bare Co(0001), C atom (bonded to 3 H and C) of intact adsorbed Pt(MeCp)Me3, coverage 1.19 per nm² by PBEsol ΔSCF on r2SCAN+rVV10 geometries (remark: not checked against measurements; at best metastable, as a reacted form is lower) → core-level C 1s binding-energy shift (relative to C bonded to 3 H and C in gaseous Pt(MeCp)Me3, after adding the adsorbate-free surface's work function) -0.66 eV
sphalerite-type CdTe, Cl on the Te site neighboring a Cd vacancy, in its lowest form at each charge by DD-r2SCAN (remark: not checked against measurements) → defect relaxation volume in charge state -1 at E$_F$ = E$_{VBM}$ -30.2 Å³, relaxation volume ΔV$_{rel}$ of the -1 charge state, Fermi energy at the conduction band edge -43.6 Å³, strain derivative of the defect formation energy, dE_f/dε, for biaxial tension in the (001) plane, q = -1, E$_F$ at the VBM 52 meV/%, strain derivative of the defect formation energy for uniaxial stress along [110] (tensile strain positive), charge state -1, E$_F$ at the VBM, minimum over defect orientations 18 meV/%, max. dE_f/dε over orientations (uniaxial stress ∥ [110], tensile ε > 0, q = -1, E$_F$ = E$_{VBM}$) 34 meV/%
bare AlN(10$\bar{1}$0) surface with no adsorbates, band of the antisymmetric N-C stretch of CH3 bonded to N (mixed with the rock of CH3 bonded to N; the 2nd highest in wavenumber of 3 such; one mode per cell) at the reacting site after the step Hf(NMe2)4 → Hf(NMe2)3* + NMe2*, 0.9 nm² cell by HSE06-D3(BJ) (remark: not checked against measurements; this method's intensities are noisy here, and weak ones by twofold or more; the product may have lower forms) → infrared band strength per cell for out-of-plane polarisation 0.0 km/mol
Al(CH3)2Cl adsorbed on Al-terminated θ-CuAl2(001) precovered with 2.2 Me-amd per nm², 1.83 nm² cell, Me-amd: N,N'-dimethylacetamidinate by rev-vdW-DF2 (remark: this method missed its lab check on clean surfaces; the layer rearranges into a lower form than its reference; the clean surface's cell may differ in width) → shift in adsorption energy vs. the clean surface (positive if weaker) -0.19 eV